{"compound": "La5PTe5", "space_group": "C2/m", "method": "r2SCAN+rVV10", "V/N [Å³ per atom]": 35.2}
{"compound": "Th4PaO10", "space_group": "I4/m", "method": "DFT (r2SCAN)", "V/N [Å³ per atom]": 14.5}
{"compound": "CsNaVTe3", "space_group": "Cmcm", "method": "r2SCAN+rVV10", "V/N [Å³ per atom]": 36.5}
{"compound": "Np3PN6", "space_group": "Cmc21", "method": "DFT (r2SCAN)", "V/N [Å³ per atom]": 13.4}
{"compound": "KGeF3", "space_group": "P21/m", "method": "r2SCAN+rVV10", "V/N [Å³ per atom]": 17.6}
{"compound": "Zr4CoNiAs2", "space_group": "Pm", "method": "DFT (r2SCAN)", "V/N [Å³ per atom]": 17.7}
{"compound": "La5Sn3O", "space_group": "I4/mcm", "method": "DFT (r2SCAN)", "V/N [Å³ per atom]": 30.8}
{"compound": "MgNi3Sn2", "space_group": "P6/mmm", "method": "DFT (r2SCAN)", "V/N [Å³ per atom]": 16.7}
{"compound": "Ta6Mo5Ir", "space_group": "Immm", "method": "DFT (r2SCAN)", "V/N [Å³ per atom]": 16.5}
{"compound": "Ag2CuInF6", "space_group": "P21/c", "method": "DFT (r2SCAN)", "V/N [Å³ per atom]": 13.8}
{"compound": "SrPtZn2", "space_group": "R3m", "method": "DFT (r2SCAN)", "V/N [Å³ per atom]": 22.5}
{"compound": "AlHTe", "space_group": "P1", "method": "r2SCAN+rVV10", "V/N [Å³ per atom]": 26.2}
{"compound": "HfCoAl", "space_group": "P-62m", "method": "DFT (r2SCAN)", "V/N [Å³ per atom]": 15.3}
{"compound": "C8H8Ag2N4O5S", "space_group": "P-1", "method": "r2SCAN+rVV10", "V/N [Å³ per atom]": 9.9}
{"compound": "NbV2Ir", "space_group": "Ama2", "method": "DFT (r2SCAN)", "V/N [Å³ per atom]": 14.7}
{"compound": "Zr3Mn2Pt", "space_group": "P4/mmm", "method": "DFT (r2SCAN)", "V/N [Å³ per atom]": 18.6}